DFT results

Task: estimate the LDA (VWN) result for Ti2CrIr2NiIn2 (P-4m2).
Answer: net spin moment 0.14 Bohr magnetons per atom

Q: What does LDA give for Zr2N2Te (Immm) (remark: doubtful: it includes the strain energy of another functional's geometry)?
A: The E_f is -1.63 eV per atom.